DFT results

Crystal  Case  Theory  Remark  Bond distance of the new Hf-N bond in the final state [angstrom]
AlN(0001) with three NH$_2$ and one NH$_3$ per four surface Al atoms  reaction N-H* + HfCpCl3 → N-Hf(C5H5)Cl2* + HCl (HfCpCl3 = trichloro(cyclopentadienyl)hafnium), 1.00 nm² of surface per supercell  r²SCAN+rVV10  the polar slab has an unscreened field  2.10